crystal  theory  remark  ΔE (surface-bond-breaking vs lowest-energy intact configuration) [eV]
Ti_5 cluster adsorbed on the α-cristobalite SiO2(101) surface at a coverage of 4.9 single silanols/nm²  r2SCAN+rVV10  this method missed its lab check; reactions weren't searched for, so a lower one may exist  -5.56